Calculated properties

[PET-OMat-S (machine-learned potential)] VSiC₂ (P6₃mc): volume = 11 Å^3/atom
[MACE-MPA-0 (machine-learned potential)] Al₂CS (R3m): formation enthalpy = -0.6 eV/atom
[DFT-r2SCAN] HfN (F-43m): electronic DOS in a window of about ±0.2 eV centered on the Fermi energy = 0.300 states/eV per atom, mean magnitude of the group velocity on the Fermi surface = 7.706 10⁵ m/s
[WC] MnFeCoNi₅ (Pmm2), biaxial ε_∥ = +3.6%, (001) plane: electronic DOS in a window of about ±0.2 eV centered on the Fermi energy = 0.780 states/eV per atom, DOS spin polarization near E_F = -25.75 %, max. atomic spin moment m_s = 3.087 μ_B
[DFT-HSE06] CrSBr, sheet, -2.4% uniaxial strain in its plane, at right angles to a shortest lattice vector: E_vac − E_CBM = 5.2 eV
[DFT-PBE] WSi2 (Fm-3m) (remark: doubtful: it includes the strain energy of another functional's geometry): formation enthalpy = 0.5 eV/atom; vs experiment: WSi2 (C11 tetragonal, I4/mmm): formation enthalpy -22 kcal/mol
[DFT-PBEsol] Ag₂Ga₂SeS₃ (P1), P1 configuration, 58% heteroatomic pairs: theoretical density = 5.062 g/cm³, ⟨d_NN⟩ = 2.335 Å, a = 6.745 Å, lattice constant b = 6.801 Å, c lattice constant = 7.935 Å
[DFT-PBEsol] AlSc2N3 (P-3m1): volume = 10 Å^3/atom